DFT results

At the WC level, MoSnPb (space group #46) (remark: doubtful: it includes the strain energy of another functional's geometry) shows an energy of mixing from MoSn2 and MoPb2 in the I4/mcm structure of 12.59 meV/atom.